Calculated properties

compound; space group; theory; remark; energy of mixing from Ca2PtO4 and Ca2HfO4 in the Pbam structure [meV/atom]
Ca4HfPtO8; P2/m; DFT-LDA; doubtful: it includes the strain energy of another functional's geometry; 0.505